Ga1 Ir4 Mn2 Zn1 (P4/mmm, #123) was studied in r2SCAN, where its magnetization μ_0M (r2SCAN) equals 0.00 T. Cl8 Fe1 Os1 (C2/c, #15) was studied in r2SCAN, where its magnetization μ_0M (r2SCAN) equals 0.00 T. Within r2SCAN, I6 Li2 Tc1 (C2/m, #12) is found to have a magnetization μ_0M (r2SCAN) of 0.00 T. Cr1 F6 Fe1 (R-3, #148) was studied in r2SCAN, where its magnetization μ_0M (r2SCAN) equals 0.24 T. MnSc2O2I4 (P-4m2) was studied in r2SCAN, where its magnetization μ_0M (r2SCAN) equals 0.00 T. FeInO3 (R3m) was studied in r2SCAN, where its magnetization μ_0M (r2SCAN) equals 0.00 T. Fe1 Ir3 (Cmmm, #65) was studied in r2SCAN, where its magnetization μ_0M (r2SCAN) equals 0.00 T. Mn1 Re1 Si1 (P-62m, #189) was studied in r2SCAN, where its magnetization μ_0M (r2SCAN) equals 0.00 T.